DFT results

Within DFT-r2SCAN, an O atom (bonded to 1 In and 2 Ga; 2.81 Å from the defect) at interstitial H (charge -1; as H on metal; nearest metals Ga at 1.5 Å, Ga at 2.5 Å, Zn at 2.8 Å, Ga at 3.3 Å and Ga at 3.4 Å) in low-density amorphous structure of InGaZnO4 at 5.53 grams per cubic centimetre (remark: not checked against measurements; a learned potential made the glass; usually not the lowest form at this charge; includes a lasting rearrangement of the glass; without the cell's charged background, about 0.2 eV higher per unit of positive charge; with the core hole its sign may differ) is found to have an O 1s binding energy shift without final-state effects, relative to the O average in the defect-free film of 0.07 eV and an initial-state chemical shift of the O 1s XPS binding energy from the same atom's defect-free value of -0.10 eV.